Computed values

| Formula | Symmetry | Functional | Result |
|---|---|---|---|
| CdGeCl<sub>4</sub> | C2/m | r²SCAN+rVV10 | energy of formation -1.1 eV/atom |
| NiSn<sub>8</sub> | P-62m | PBEsol+DMFT | largest lasting moment of a d shell in the paramagnet 0.027 μB; largest instantaneous moment of a d shell 0.964 μB; mass enhancement of the quasiparticles 1.034 |